DFT results

We ran hybrid DFT (HSE06) on a monoclinic hafnium titanate(001) slab (#13) (10.2 Å thin film) and found that its conduction band minimum below the vacuum level is 3.3 eV.
We ran DFT (PBE) on hexagonal IrMn3 (#194) and found that its N(E) within ~0.4 eV of E_F is 1.075 states/eV per atom.
We ran DFT (r2SCAN) on a sheet of Pb8Se5S3 and found that its hole effective mass (harmonic mean over directions) is 0.167 m₀.
We ran DFT (r2SCAN) on tetragonal KLaO6Zr2 (#121) and found that its a is 5.746 angstrom, its c-axis lattice parameter is 8.416 angstrom, its volumetric mass density is 5.456 g cm⁻³, its average nearest-neighbor distance is 2.203 angstrom and its average distance from Zr to its 6 nearest neighbors is 2.101 angstrom.
We ran DFT (r2SCAN) on trigonal CaLa3Sn2 (#164) and found that its formation energy from the elements is -0.7 eV atom⁻¹.
We ran DFT (PBE) on a monoclinic Ag2Al3Co2(010) slab (#8) (5.7 Å thin film) and found that its work function Φ is 4.1 eV.
We ran DFT (PBEsol) on a D019 SnTi3(0001) slab (#194) (7.0 Å thin film) and found that its work function Φ is 4.3 eV.
When half-Heusler magnesium silver antimonide is calculated with DFT (PBEsol), the a is 6.471 angstrom, the volumetric mass density is 6.224 g cm⁻³, the average nearest-neighbor distance is 2.802 angstrom and the shortest interatomic distance is 2.802 angstrom.
When trigonal Si3Sn (#156) is calculated with DFT (PBE), the computed ε(lowest unoccupied) − ε(highest occupied) is 0.029 eV.
We ran DFT (PBEsol) on NaS (P31m) and found that its a is 7.601 angstrom and its c-axis lattice parameter is 5.277 angstrom.
When the neutral point defect Vac_Si (next to 4 Ni) in orthorhombic CoNi3Si8 (#65) (24-atom simulation cell, with respect to the elemental phases) is calculated with PET-OMat-S (machine-learned potential), the formation enthalpy is 1.3 eV.
We ran MACE-MPA-0 (machine-learned potential) on a neutral Sc-on-In antisite in YSc2In2N5 (C2/m) (30-atom cell, from the pure elements) and found that its formation enthalpy is -4.5 eV.